{"formula": "C14H8Se2", "sg": "Pbca", "xc": "r2SCAN+D3(BJ)", "harmonic mean of the directional hole effective masses [m₀]": 1.556}
{"formula": "triclinic C₁₆Cl₈N₂", "sg": "No. 2", "xc": "optB86b-vdW", "harmonic mean of the directional hole effective masses [m₀]": 5.352}
{"formula": "orthorhombic Cd₂SnO₄ (dicadmium stannate)", "sg": "No. 70", "xc": "LDA", "harmonic mean of the directional hole effective masses [m₀]": 2.734}
{"formula": "triclinic C₂H₈ClN₅O", "sg": "No. 2", "case": "under uniaxial strain of -4.5% in the [001] direction, other dimensions fixed", "xc": "r2SCAN+D3(BJ)", "remark": "doubtful", "harmonic mean of the directional hole effective masses [m₀]": 3.941}
{"formula": "half-Heusler ZrPdPb", "xc": "GLLB-SC", "harmonic mean of the directional hole effective masses [m₀]": 0.478}
{"formula": "tetragonal Ca₄BiS₂Cl", "sg": "No. 139", "xc": "WC", "harmonic mean of the directional hole effective masses [m₀]": 0.340, "GH [GPa]": 29.49, "Young's modulus E in the Hill approximation [GPa]": 72.86, "c11 [GPa]": 108.2, "c12 [GPa]": 15.84}
{"formula": "rhombohedral HgCd₂S₂Se", "sg": "No. 160", "xc": "r2SCAN", "harmonic mean of the directional hole effective masses [m₀]": 0.174}
{"formula": "KVN2", "sg": "Fd-3m", "xc": "LDA", "remark": "doubtful", "harmonic mean of the directional hole effective masses [m₀]": 0.254}
{"formula": "K2O8IBr", "sg": "I-4m2", "xc": "r2SCAN", "harmonic mean of the directional hole effective masses [m₀]": 3.347}
{"formula": "cubic KNbN₂", "sg": "No. 227", "xc": "mBEEF", "remark": "doubtful", "harmonic mean of the directional hole effective masses [m₀]": 0.544}
{"formula": "monoclinic ZnNbVO₆", "sg": "No. 8", "case": "uniaxially strained by -1% along [100]", "xc": "LDA", "harmonic mean of the directional hole effective masses [m₀]": 1.617}
{"formula": "ZnTiCl6", "sg": "Fm-3m", "xc": "r2SCAN", "remark": "doubtful", "harmonic mean of the directional hole effective masses [m₀]": 1.323}
{"formula": "monoclinic Ga₂STe₂", "sg": "No. 12", "xc": "r2SCAN+D3(BJ)", "harmonic mean of the directional hole effective masses [m₀]": 0.405}
{"formula": "trigonal Sn₃Br₄I₂", "sg": "No. 164", "case": "biaxially strained by -2% in the (0001) plane", "xc": "rev-vdW-DF2", "harmonic mean of the directional hole effective masses [m₀]": 1.091, "elastic strain energy [meV atom⁻¹]": 2.770, "mean in-plane stress σ∥ (positive = tensile) [GPa]": -0.605}
{"formula": "CaHfPb2O6", "sg": "P4mm", "xc": "PBEsol", "remark": "doubtful", "harmonic mean of the directional hole effective masses [m₀]": 1.884}
{"formula": "trigonal Bi₂SiN₂O₂", "sg": "No. 164", "case": "lattice parameters set to Bi₂CN₂O₂ values", "xc": "r2SCAN", "harmonic mean of the directional hole effective masses [m₀]": 0.996, "median optical transition energy E_med [eV]": 4.727}
{"formula": "Ag2TeI6", "sg": "R-3", "xc": "LDA (VWN)", "remark": "doubtful", "harmonic mean of the directional hole effective masses [m₀]": 0.771}
{"formula": "BeGa2Te4", "sg": "I-4", "case": "+2% biaxial strain in the (001) plane, other dimensions held", "xc": "r2SCAN", "harmonic mean of the directional hole effective masses [m₀]": 0.276, "elastic strain energy [meV atom⁻¹]": 5.861, "mean in-plane stress σ∥ (positive = tensile) [GPa]": 1.619}
{"formula": "PdTe2Br6", "sg": "P-1", "case": "at 2 GPa", "xc": "LDA", "harmonic mean of the directional hole effective masses [m₀]": 0.856}
{"formula": "monoclinic WAlO₄", "sg": "No. 12", "case": "biaxially strained by -1.2% in the (001) plane", "xc": "r2SCAN", "remark": "doubtful", "harmonic mean of the directional hole effective masses [m₀]": 4.744}
{"formula": "triclinic C₈H₆Cl₄", "sg": "No. 2", "xc": "rVV10", "remark": "doubtful", "harmonic mean of the directional hole effective masses [m₀]": 2.652}
{"formula": "rhombohedral SrB₂PtO₆", "sg": "No. 148", "xc": "PBEsol", "harmonic mean of the directional hole effective masses [m₀]": 2.077, "GH [GPa]": 46.47, "Young's modulus E in the Hill approximation [GPa]": 124.2, "c11 [GPa]": 243.2, "c12 [GPa]": 103.1}
{"formula": "SO2Cl2", "sg": "Fdd2", "case": "at 4 GPa", "xc": "HLE17", "remark": "doubtful", "harmonic mean of the directional hole effective masses [m₀]": 4.956}
{"formula": "rhombohedral CaTe (calcium monotelluride)", "sg": "No. 166", "xc": "LDA", "harmonic mean of the directional hole effective masses [m₀]": 0.597}
{"formula": "tetragonal Sr₂ScNbO₆", "sg": "No. 124", "xc": "r2SCAN", "remark": "doubtful", "harmonic mean of the directional hole effective masses [m₀]": 0.810}
{"formula": "S", "sg": "Pnnm", "case": "at 6 GPa", "xc": "rev-vdW-DF2", "harmonic mean of the directional hole effective masses [m₀]": 0.870}
{"formula": "brookite titanium(IV) oxide", "sg": "No. 61", "experiment": "TiO2 (anatase, I41/amd): hole mass 0.8 m_e (298 K)", "xc": "LDA", "harmonic mean of the directional hole effective masses [m₀]": 1.446}
{"formula": "defect chalcopyrite mercury selenogallate", "xc": "AM05", "harmonic mean of the directional hole effective masses [m₀]": 0.245}
{"formula": "monoclinic C₂H₆O₆", "sg": "No. 14", "case": "under an applied pressure of 6 GPa", "xc": "LDA", "harmonic mean of the directional hole effective masses [m₀]": 1.578}
{"formula": "Be2HgZn2Se5", "sg": "R3m", "case": "+0.75% uniaxial strain along [11-20]", "xc": "PBEsol", "harmonic mean of the directional hole effective masses [m₀]": 0.360, "elastic strain energy [meV atom⁻¹]": 0.251, "σ_uniaxial (tensile > 0) [GPa]": 0.543}
{"formula": "monoclinic C₇H₈Se", "sg": "No. 4", "xc": "N12", "harmonic mean of the directional hole effective masses [m₀]": 3.366}
{"formula": "monoclinic HfZrSeO₅", "sg": "No. 6", "case": "uniaxially strained by -1% along [010]", "xc": "rev-vdW-DF2", "remark": "doubtful", "harmonic mean of the directional hole effective masses [m₀]": 0.552}